First-principles data

La2Cu2O5 (Pbam), vanadium at the La position, 1 in 8 | DFT-PBEsol (remark: doubtful) | substitutional energy: 3.16 eV
HfWSi2C4 (P3m1), N substituting for C (next to 4 Si), 1 in 16 | DFT-PBEsol | substitutional energy: -1.51 eV
La2Pt3Sn (P6_3/mmc), In_Sn center, 1 in 6 | DFT-PBEsol | substitutional energy: 0.60 eV
Sn3PtS6Se2 (P3m1), As_Se center (next to 3 Pt), 1 in 6 | HSE06+D3(BJ) (remark: doubtful: it includes the strain energy of another functional's geometry) | substitutional energy: 1.10 eV